r²SCAN gives a dangling bond of N3≡Ga• type near the SiO2 interface with both polar faces of Al0.25Ga0.75N (0.6 Å into the Al0.25Ga0.75N from interface 1, the metal face, (0001), of Al0.25Ga0.75N against SiO2, total charge 0, reaction: Ga• + H2O → Ga-OH + H) (remark: one path at one site in one model; the released atom ends up bonded, not free; may include a change elsewhere in the stack; the products have a lower arrangement; not checked against measurements) an energy of the final state relative to the neutral dangling bond alone and H2O in the gas of 0.04 eV.
r²SCAN gives a Si dangling bond (backed by three Si, a centre of the Pb family) near the interface of Si(110)/SiO2 system (0.7 Å into the Si from interface 2, total charge 0, reaction: Si• + H2O → Si-OH + H) (remark: one path at one site in one model; the bonds that change differ from those named; the released atom ends up bonded, not free; the products have a lower arrangement; not checked against measurements) an energy of the final state relative to the neutral dangling bond alone and H2O in the gas of 0.47 eV.
HSE06 gives a Si dangling bond (backed by two Si and one O) near the interface of Al2O3 on Si(001) (0.6 Å into the Si from interface 1, the upper (001) face of Si against Al2O3, total charge 0, reaction: Si• + H2O → Si-OH + H) (remark: one path at one site in one model; the released atom ends up bonded, not free; an end point may not be fully relaxed; not checked against measurements) an energy of the final state relative to the neutral dangling bond alone and H2O in the gas of -0.43 eV.